Computed values

PBE+D3(BJ) gives CaCdCl4 in C2/m a cell volume per atom of 26.0 Å^3/atom. PBE gives Rb₂As₃ in Fmmm a cell volume per atom of 37.2 Å^3/atom. PBE gives BiInO₂Te in I4mm a cell volume per atom of 19.8 Å^3/atom. PBE+U predicts that Eu2Cd6Zn11 in R-3m has a cell volume per atom of 19.7 Å^3/atom.